Calculated properties

- TaSn2S3Te3 (Cm): r2SCAN+D3(BJ) DOS near E$_F$ (about ±0.4 eV) 0.376 states/eV per atom